First-principles data

At the rev-vdW-DF2 level, adsorbed SiHN(C(CH$_{3}$)(NCH$_{3}$))(CH$_{3}$) on the (0001) surface of cobalt shows a net Bader charge on the adsorbate of 0.09 e, a work function change on adsorption (one adsorbate per 0.85 nm²) of -1.71 eV and a highest harmonic wavenumber of the adsorbate of 3080 cm-1.
At the rev-vdW-DF2 level, EtCp adsorbed on Mo(110) shows a net Bader charge on the adsorbate of -0.98 e, a work function change on adsorption (one adsorbate per 1.12 nm²) of -0.78 eV and a highest harmonic wavenumber of the adsorbate of 3044 cm-1.
At the r2SCAN+rVV10 level, H$_{2}$O adsorbate on a hydroxylated monoclinic HfO$_{2}$($\bar{1}$11) surface with terminal and bridging OH coverages of 2.3 and 2.3 per nm², respectively (coverage 0.76 × 10¹⁴ cm⁻², molecular state) shows a net Bader charge on the adsorbate of 0.01 e and a vacuum level shift on adsorption of -0.16 eV.
At the r2SCAN+rVV10 level, CF$_{4}$/RuAl(110), clean surface (coverage 1.00 × 10¹⁴ cm⁻², molecular state) shows a net Bader charge on the adsorbate of -0.05 e and a work function change on adsorption of -0.15 eV.